Simulation summary

According to PET-OMat-S (machine-learned potential), a neutral Se interstitial in Be2CdZn2Se5 (R3m) (40-atom cell, from the pure elements) has a formation enthalpy of 1.7 eV.